Q: What does PBE give for Sc9Al2InN12 (C2/m) (remark: doubtful: it includes the strain energy of another functional's geometry)?
A: The energy of mixing ΔE$_{mix}$ (reference states: Sc$_3$InN$_4$ and Sc$_3$AlN$_4$, both in space group R$\bar{3}$m) is 12.44 meV atom⁻¹.

Task: estimate the HSE03 result for Sc$_9$AlIn$_2$N$_{12}$ (C2/m, #12) (remark: doubtful: it includes the strain energy of another functional's geometry).
Answer: energy of mixing ΔE$_{mix}$ (reference states: Sc$_3$InN$_4$ and Sc$_3$AlN$_4$, both in space group R$\bar{3}$m) 11.65 meV atom⁻¹